DFT results

TaGaBa4O8 [No. 65], calculated at 600 K by r²SCAN -> phonon thermal conductivity along the a axis 2.6 W/(m K), lattice contribution to the b-axis thermal conductivity 2.0 W/(m K), κ_L along c 2.5 W/(m K)
BaEu2PtO5 [P-4b2] by PBEsol+U -> total (electronic + ionic) dielectric constant 29.9